Calculated properties

When InAuCuZr (F-43m) is calculated with r²SCAN, the interband ε2 at 0.5 eV is 1.4, the interband ε2 at 0.75 eV is 13, the interband ε2 at 1 eV is 13, the interband ε2 at 1.25 eV is 17, the interband ε2 at 1.5 eV is 21 and the interband ε2 at 2 eV is 15.
We ran r²SCAN on Ta3AlS6 (P6_3/mcm) and found that its interband ε2 at 0.5 eV is 0.08, its interband ε2 at 0.75 eV is 0.01, its interband ε2 at 1 eV is 0.00, its interband ε2 at 1.25 eV is 0.95, its interband ε2 at 1.5 eV is 5.0 and its interband ε2 at 2 eV is 9.3.
We ran r²SCAN on In2Pd9Te (P4/mmm) and found that its interband ε2 at 0.5 eV is 58, its interband ε2 at 0.75 eV is 49, its interband ε2 at 1 eV is 49, its interband ε2 at 1.25 eV is 45, its interband ε2 at 1.5 eV is 36 and its interband ε2 at 2 eV is 27.
When AlTaTi2C2 (P6_3/mmc) is calculated with r²SCAN, the interband ε2 at 3 eV is 15 and the interband ε2 at 5 eV is 12.
When Sc3S2 (R-3c) is calculated with r²SCAN, the interband ε2 at 0.5 eV is 29, the interband ε2 at 0.75 eV is 30, the interband ε2 at 1 eV is 27, the interband ε2 at 1.25 eV is 17, the interband ε2 at 1.5 eV is 20 and the interband ε2 at 2 eV is 9.9.
When Rh4HfLa2As3 (P-4m2) is calculated with r²SCAN, the interband ε2 at 0.5 eV is 37, the interband ε2 at 0.75 eV is 25, the interband ε2 at 1 eV is 23, the interband ε2 at 1.25 eV is 19, the interband ε2 at 1.5 eV is 18 and the interband ε2 at 2 eV is 17.
When InAuAg2Mg2Sc2 (P-4m2) is calculated with r²SCAN, the interband ε2 at 0.5 eV is 64, the interband ε2 at 0.75 eV is 53, the interband ε2 at 1 eV is 37, the interband ε2 at 1.25 eV is 23, the interband ε2 at 1.5 eV is 15 and the interband ε2 at 2 eV is 9.8.
When AlRu6Si5 (Immm) is calculated with r²SCAN, the interband ε2 at 0.5 eV is 18, the interband ε2 at 0.75 eV is 6.2, the interband ε2 at 1 eV is 2.7, the interband ε2 at 1.25 eV is 3.0, the interband ε2 at 1.5 eV is 4.3 and the interband ε2 at 2 eV is 9.1.
We ran r²SCAN on Al3CuSc2 (Pmm2) and found that its interband ε2 at 0.5 eV is 42, its interband ε2 at 0.75 eV is 37, its interband ε2 at 1 eV is 28, its interband ε2 at 1.25 eV is 26, its interband ε2 at 1.5 eV is 25 and its interband ε2 at 2 eV is 14.
We ran r²SCAN on GaRh2Y6 (Immm) and found that its interband ε2 at 3 eV is 11 and its interband ε2 at 5 eV is 6.1.
When AuNi3P8 (R-3) is calculated with r²SCAN, the interband ε2 at 3 eV is 32 and the interband ε2 at 5 eV is 8.8.
When GaZn11Sr (C2/m) is calculated with r²SCAN, the interband ε2 at 0.5 eV is 89, the interband ε2 at 0.75 eV is 79, the interband ε2 at 1 eV is 72, the interband ε2 at 1.25 eV is 60, the interband ε2 at 1.5 eV is 55 and the interband ε2 at 2 eV is 35.
When Ba9Ge3N2 (P-3m1) is calculated with r²SCAN, the interband ε2 at 3 eV is 12 and the interband ε2 at 5 eV is 4.5.
When GaSm3 (Pm-3m) is calculated with r²SCAN, the interband ε2 at 0.5 eV is 13, the interband ε2 at 0.75 eV is 36, the interband ε2 at 1 eV is 31, the interband ε2 at 1.25 eV is 28, the interband ε2 at 1.5 eV is 37 and the interband ε2 at 2 eV is 28.
We ran r²SCAN on Y4LiSe5 (I4/m) and found that its interband ε2 at 3 eV is 0.85 and its interband ε2 at 5 eV is 7.2.
When Ga4RhSr (Pmma) is calculated with r²SCAN, the interband ε2 at 3 eV is 14 and the interband ε2 at 5 eV is 7.7.
We ran r²SCAN on AlZn2La2 (Cmmm) and found that its interband ε2 at 0.5 eV is 46, its interband ε2 at 0.75 eV is 41, its interband ε2 at 1 eV is 33, its interband ε2 at 1.25 eV is 27, its interband ε2 at 1.5 eV is 27 and its interband ε2 at 2 eV is 20.
We ran r2SCAN+rVV10 on BiSnGa2 (P2_1/m) and found that its interband ε2 at 0.5 eV is 202, its interband ε2 at 0.75 eV is 119, its interband ε2 at 1 eV is 72, its interband ε2 at 1.25 eV is 44, its interband ε2 at 1.5 eV is 27 and its interband ε2 at 2 eV is 14.
When Sn2Ni9Nb (P4/mmm) is calculated with r²SCAN, the interband ε2 at 3 eV is 16 and the interband ε2 at 5 eV is 7.4.
When Ni4SrC2 (Cmmm) is calculated with r²SCAN, the interband ε2 at 3 eV is 11 and the interband ε2 at 5 eV is 3.7.
We ran r²SCAN on Tm2Ni2In (Cmmm) and found that its interband ε2 at 3 eV is 11 and its interband ε2 at 5 eV is 6.9.
When In3Se (Cmmm) is calculated with r2SCAN+rVV10, the interband ε2 at 0.5 eV is 50, the interband ε2 at 0.75 eV is 31, the interband ε2 at 1 eV is 26, the interband ε2 at 1.25 eV is 26, the interband ε2 at 1.5 eV is 25 and the interband ε2 at 2 eV is 16.
When CrTeS (P3m1) is calculated with r2SCAN+rVV10, the interband ε2 at 0.5 eV is 6.8, the interband ε2 at 0.75 eV is 18, the interband ε2 at 1 eV is 15, the interband ε2 at 1.25 eV is 9.7, the interband ε2 at 1.5 eV is 13 and the interband ε2 at 2 eV is 10.
When LaAg2Zn (Fm-3m) is calculated with r²SCAN, the interband ε2 at 3 eV is 8.5 and the interband ε2 at 5 eV is 7.8.